Simulation summary

Formula  Case  Method  Remark  Stable charge with the Fermi level at the VBM of 4H-SiC [e]  Stable charge with the Fermi level at the CBM of 4H-SiC [e]
V_O near the SiO₂/4H-SiC interface, polar (0001) and (000-1) faces  amorphous SiO₂ on 4H-SiC(0001̄) (C face), interface no. 2, 1.7 Å from the interface into the SiO₂, site with 2 Si nearest neighbours  r2SCAN  one site in one model; shallow levels aren't counted  2  -1